formula & symmetry & system & theory & remark & isotropic ⁶⁹Ga hyperfine coupling a [MHz] & axial ⁶⁹Ga hyperfine coupling b (A∥ = a + 2b) [MHz] \\
\hline
beta-gallia & - & aluminum-oxygen pair (Al$_\text{Ga}$–O$_\text{i}$), charge +1, spin 1/2, on the Ga site with 6 O at a mean 2.00 Å, about C1 symmetry, nucleus: Ga with 4 O at 1.79 to 2.06 Å, 2.41 Å from the atom with the most spin & DD-PBE0 on HSE06 geometries & the isotropic part lacks core polarization & -6.87 & 1.11 \\
gallium mononitride & - & iron interstitial defect (Fe$_\text{i}$), charge +1, spin 3/2, about C3v symmetry, nucleus: Ga with 4 N at 1.94 to 1.95 Å, 4.04 Å from the atom with the most spin, mean of 3 alike & PBEsol on HSE06 geometries & the isotropic part lacks core polarization & 40.5 & 1.94 \\
indium gallium zinc oxide & No. 10 & zinc-zinc pair (ZnGa–ZnGa), Ga and Zn ordered in rows, charge 0, spin 1, about C2h symmetry, nucleus: Ga with 5 O at 1.86 to 2.20 Å, 3.8 Å from the atom with the most spin, mean of 4 alike & r2SCAN on HSE06 geometries & the isotropic part lacks core polarization; in a test radical the isotropic part was over 25% off the all-electron value & -4.19 & 0.13 \\